r2SCAN+U gives Cu2AlCrO4 (P-3m1, No. 164) a spin rotation per unit length along the spiral propagation direction of 828 ° per nm.